crystal	space group	functional	result
RuRh2Al8	Immm	r2SCAN	elastic constant C11 264 GPa; elastic constant C12 89.0 GPa; elastic constant C13 148 GPa; elastic constant C22 206 GPa; elastic constant C23 111 GPa; elastic constant C33 202 GPa
Tl6UO6	R-3, #148	r2SCAN	elastic constant C15 -2.0 GPa
Cu2Au4ZnIn	R-3m, #166	r2SCAN	elastic constant C11 189 GPa; elastic constant C12 123 GPa; elastic constant C13 106 GPa; elastic constant C33 174 GPa; elastic constant C44 15.3 GPa; elastic constant C14 -23.2 GPa
Y2Co	C2/m, #12	r2SCAN	elastic constant C44 28.2 GPa; elastic constant C55 29.6 GPa; elastic constant C66 32.4 GPa; elastic constant C15 5.5 GPa; elastic constant C25 1.4 GPa; elastic constant C35 7.9 GPa